Computed values

crystal, case, theory, remark, "energy change from the stoichiometric interface (relative to F2 at 0 K, uncorrected) [eV per F added]"
shorted metal-ferroelectric-metal structure of Pca2_1 Hf0.5Zr0.5O2(001) with W(110) as top and bottom electrodes, "8 cation layers thick, ordered alloy, bcc W strained to match the film, abrupt interfaces, single domain, polarization relative to cubic fluorite, 1/2 extra F per outermost cation at the top interface, P pointing away from that interface", LDA on r2SCAN+rVV10 geometries, not checked against measurements; includes any change in the interface's reconstruction, -3.97